With a learned potential, which relaxed it where DFT didn't, we obtain for Na₂NiF₅ [P4/m] a MLFF-relaxed volume of 13.84 Å3/atom, an E_form (relaxed and evaluated with an ML potential) of -2.388 eV per atom and an energy above the hull after geometry optimization with a machine-learning force field alone of 86 meV atom⁻¹.
Calculations on AgLu₂OF₅ [Pm] with a learned potential, which relaxed it where DFT didn't yield a MLFF-relaxed volume of 11.84 Å3/atom, an E_form (relaxed and evaluated with an ML potential) of -3.610 eV per atom and an energy above the hull after geometry optimization with a machine-learning force field alone of 60 meV atom⁻¹.